Simulation summary

crystal  symmetry  functional  result
BaSi6N8  Imm2, No. 44  r²SCAN  bulk modulus 171 GPa
Zr6Nb6C11(2 2 -1) surface  C2/m, No. 12  r²SCAN  work function 3.17 eV